Computed values

[r2SCAN+U] lithium chromium fluoride (Li2CrF4) in No. 12 (remark: the magnetic order is undecided): largest site-resolved magnetic moment = 3.07 μ_B, magnetisation μ0M = 0.60 T, energy by which FM order is favored over the best competing order = -0.1 meV per magnetic atom
[r2SCAN+U] manganese indium oxide (MnIn2O4) in No. 227: largest site-resolved magnetic moment = 4.15 μ_B, magnetisation μ0M = 0.00 T, energy by which FM order is favored over the best competing order = -11 meV per magnetic atom